DFT results

mBEEF gives a v_Pd⁰ center (site 3 of 5) in HfPd14Ag in #123 (32-atom cell, μ_i = μ_i(pure element)) (remark: doubtful: it includes the strain energy of another functional's geometry) an energy of formation of 1.37 eV. HSE predicts that a v_O⁰ center (site 2 of 3) in NaSrTa2O6 in #65 (30-atom cell, μ_i = μ_i(pure element)) (remark: doubtful: it includes the strain energy of another functional's geometry) has an energy of formation of 6.67 eV. GGA-PBEsol predicts that a v_F⁰ center (2-fold site) in CsPb2F5 in #139 (32-atom cell, μ_i = μ_i(pure element)) has an energy of formation of 4.95 eV. r²SCAN predicts that a neutral O vacancy in BeO in Pm-3n (48-atom cell, O-rich) has an energy of formation of 7.40 eV. r²SCAN predicts that a C_i⁰ center in BaCaMgZn in #216 (32-atom cell, μ_i = μ_i(pure element)) has an energy of formation of 1.17 eV. GGA-PBEsol predicts that a Sb_Al⁰ center in Ga2Al2P3Sb in #5 (32-atom cell, μ_i = μ_i(pure element)) has an energy of formation of 2.36 eV. LDA predicts that a Nb_Si⁰ center in Nb5Fe4Si4 in #87 (26-atom cell, μ_i = μ_i(pure element)) (remark: doubtful: it includes the strain energy of another functional's geometry) has an energy of formation of 4.09 eV. SevenNet-l3i5 (machine-learned potential) gives a Sb_As⁰ center (site 3 of 4) in In7P2As4Sb in #160 (42-atom cell, μ_i = μ_i(pure element)) an energy of formation of 0.29 eV.